Simulation summary

clean Si(001)-2×1 terminated by a monolayer of As, neutral Pb atom on Si's site, 2.36 nm² cell by HSE06-D3(BJ)//r2SCAN+rVV10 (remark: r2SCAN+rVV10 missed its lab check; includes a rearrangement of the surface) -> segregation energy from the ninth atomic layer to the third atomic layer (under a dimer row) (negative if favourable) 0.40 eV